Computed values

crystal & system & functional & remark & quadrupole coupling C_Q of ¹⁷O [MHz] \\
\hline
amorphous InGaZnO4 & O atom (bonded to 2 In and 1 Zn; 3.27 Å from the defect) at an O vacancy holding two H (charge 0; as two H on metals; the missing O was bonded to 2 In and 1 Ga; nearest metals In at 2.0 Å, Ga at 2.0 Å, In at 2.9 Å, Ga at 3.6 Å and Ga at 3.9 Å) & LAK on r²SCAN geometries & such values missed their lab check; a learned potential made the glass; includes a lasting rearrangement of the glass & 4.62 \\